Calculated properties

non-crystalline InGaZnO4, O atom (bonded to 3 In; 3.06 Å from the defect) at interstitial H (charge -1; as H on metal; nearest metals Zn at 1.6 Å, In at 2.1 Å, Zn at 2.8 Å, In at 3.0 Å and Ga at 3.3 Å) by LAK on r2SCAN geometries (remark: such values missed their lab check; a learned potential made the glass; usually not the lowest form at this charge) → quadrupole coupling C_Q of ¹⁷O 4.30 MHz